Calculated properties

We ran r²SCAN+rVV10 on Au (111)/N-ended Ta2N (−12−11) and found that its contact angle is 10.6 degrees and its spacing is 1.73 Å.

We ran r²SCAN+rVV10 on orthorhombic Cu2GeTe3 (121) on top of perovskite YScO3 (110) and found that its shortest distance across is 1.85 Å and its interface dipole is 1.68 eV.

We ran r²SCAN+rVV10 on tetragonal BaO2 (001) on top of cubic GaN (110) and found that its work of separation is 0.690 J/m², its shortest distance across is 1.94 Å and its interface dipole is -1.79 eV.

When a hexagonal TaB2 (0001) contact on tetragonal CaMoO4 (101) is calculated with r²SCAN+rVV10 with HSE06 band edges (remark: this method failed a lab check: a barrier's change between two metals on one substrate), the electron barrier is 0.436 eV and the hole barrier is 4.38 eV.

When Rh(111) on LiTaO3(10−10) (lithium niobate structure) is calculated with r²SCAN+rVV10 with HSE06 band edges, the electron barrier is 1.87 eV.

When CrB-type NiB (010) on top of orthorhombic BaTiO3 (100) is calculated with r²SCAN+rVV10 (remark: this method failed a lab check: work of separation), the work of separation is 2.01 J/m².

We ran r²SCAN on Ba3Sr on amorphous HfO2 (remark: a learned potential made the glass; this method failed a lab check: effective work function on HfO₂) and found that its effective work function is 3.33 eV.

We ran r²SCAN+rVV10 on TaN (10-10) (P-6m2) on top of spinel Co3O4 (100) (remark: this method failed a lab check: work of separation) and found that its work of separation is 2.14 J/m².